Simulation summary

| formula | space group | functional | result |
|---|---|---|---|
| Ag5Bi2O6 | P-31m | r2SCAN | density of electronic states at ε$_F$ 0.32 per eV per atom |
| CrRh$_2$Pt intermetallic | P4/mmm | r2SCAN | net spin moment 0.0 μB per atom |